Simulation summary

ωB97M-V/C-PCM//B3LYP-D4 gives the aqueous cleavage of the Si-O bond of Si(OH)F2-OH by OH⁻ (associative attack at 1 molar etchant, with 3 more water molecules included explicitly) (remark: this method missed its lab check) a Gibbs free energy of the reactant complex relative to the separated reactants at 25 °C of -41.9 kJ mol⁻¹, a first transition-state free energy with respect to infinitely separated reactants (silicon–oxygen bond formation and hydrogen transfer, 25 °C) of 10.0 kJ mol⁻¹, a ΔG of the adduct intermediate with respect to the separate reactants at 25 °C of -58.8 kJ mol⁻¹, a ΔG_TS2 (Si-O breaking + 2 H transfers, T = 25 °C, relative to the free reactants) of 8.2 kJ mol⁻¹ and a G(product complex) − G(separated reactants) at 25 °C of -58.8 kJ mol⁻¹.